DFT results

According to DFT (LDA), ZnCuAl4O8 in F-43m (at 8 GPa) has a density of states within about 0.4 eV of the Fermi level of 0.253 states/eV per atom, a spin polarisation near the Fermi level of -69.81 % and a largest spin moment on one atom of 0.595 μB. At the DFT (r2SCAN) level, NiAs-type VS in P63/mmc, #194 (under 5 GPa pressure) shows a computed band gap of 0.00 eV. According to hybrid DFT (HSE06), WMoO6 in P4/mmm has a computed smallest direct gap of 1.268 eV. At the DFT (PBEsol) level, cubic Y-Mg-La compound YMg2La in Fm-3m, #225 shows an energy of formation of -0.10 eV/atom.